## OH-terminated α-cristobalite SiO2(101), 4.9 single SiOH/nm², reaction O-Mo(NMe2)3* + H2O → O-Mo(NMe2)2(OH)* + HNMe2 (co-reactant's ligand exchange; following O-H* + Mo(NMe2)4 → O-Mo(NMe2)3* + HNMe2; the grafted Mo is bonded to one O of the surface), 1.63 nm² cell
r2SCAN+rVV10 results
remark: this method missed its lab check on barriers; a lower path may exist
activation barrier (from the adsorbed state): 0.21 eV
transition-state energy (relative to the separated reactants): -0.46 eV

## Si(100)-(2×1), with one Cl on each dimer atom, etch step Cl2(g) → Cl (near the surface, with no covalent bond to it) + Cl (on a further Si), with none of the surface's bonds parted (the first reaction of Cl2 near the Si-Ge back bond of (*Ge)SiCl3; once the site has reacted with 2 Cl2; Ge in place of three of the site's Si neighbours), 1.18 nm² cell
rev-vdW-DF2//r2SCAN+rVV10 results
remark: r2SCAN+rVV10 missed its lab check on barriers; a higher saddle may lie on the way; another bond may react more easily; includes the strain of a crowded layer
activation barrier (from the adsorbed state): 1.15 eV
transition-state energy (relative to the separated reactants): 0.96 eV
overall barrier (largest rise from any state to a later one): 1.17 eV